* HfSnC2 in P-4m2, no. 115: r2SCAN hole conductivity effective mass (directional harmonic mean) 0.556 mₑ
* antifluorite sodium oxide, -2% [001] uniaxial strain: PBE (remark: doubtful) hole conductivity effective mass (directional harmonic mean) 1.374 mₑ
* YScAl2N4 in R-3m: PBE hole conductivity effective mass (directional harmonic mean) 0.454 mₑ
* ordered Sc0.5Ga0.5YN2 in R-3m, no. 166: PBEsol hole conductivity effective mass (directional harmonic mean) 0.554 mₑ
* ordered Sn0.5Ge0.25Si0.25 in P-4m2, no. 115: MS2 hole conductivity effective mass (directional harmonic mean) 0.066 mₑ
* zinc-blende ZnTe: PBEsol hole conductivity effective mass (directional harmonic mean) 0.182 mₑ; vs lab value: hole mass = 0.65 m_e (298 K)
* 3C-SiC in F-43m, +2% uniaxial strain along [001]: PBE (remark: doubtful) hole conductivity effective mass (directional harmonic mean) 0.486 mₑ; vs lab value: unstrained SiC (3C, F-43m): hole mass = 0.45 m_e
* perovskite potassium tantalate, (001) biaxial strain, ε = -2.4%: WC (remark: doubtful) hole conductivity effective mass (directional harmonic mean) 1.421 mₑ
* cubic strontium fluoride in Fm-3m, no. 225: PBEsol hole conductivity effective mass (directional harmonic mean) 2.139 mₑ
* cubic lithium iodide: PBE+D3 hole conductivity effective mass (directional harmonic mean) 0.796 mₑ
* defect chalcopyrite CdIn2Se4 in I-4: PBEsol+D3 hole conductivity effective mass (directional harmonic mean) 0.234 mₑ
* NaNbS2 in P63/mmc, no. 194, uniaxial strain ∥ [0001]: -1.5%, transverse dimensions constant: r2SCAN hole conductivity effective mass (directional harmonic mean) 0.602 mₑ
* B3N2P in I-4m2, no. 119: LDA (remark: doubtful) hole conductivity effective mass (directional harmonic mean) 0.280 mₑ
* ordered NaI0.25Br0.75 in Pm-3m, no. 221: TPSS hole conductivity effective mass (directional harmonic mean) 0.986 mₑ, ΔH_mix relative to NaI (Fm-3m) and NaBr (Fm-3m) 19.61 meV/atom
* chalcopyrite-type LiPN2, uniaxial strain ∥ [100]: +2%, transverse dimensions constant: r2SCAN (remark: doubtful) hole conductivity effective mass (directional harmonic mean) 1.208 mₑ
* AgGaTe2 (silver gallium telluride) in I-42d, no. 122: PBEsol (remark: doubtful: the gap is so narrow that the bands may be inverted) hole conductivity effective mass (directional harmonic mean) 0.074 mₑ